| Crystal | Space group | System | Method | Remark | Solution energy (against bulk Sb) [eV] |
|---|---|---|---|---|---|
| Zr (zirconium) | P6_3/mmc, hexagonal | Sb(Zr) center | PBEsol on r²SCAN geometries | not checked against measurements | -1.60 |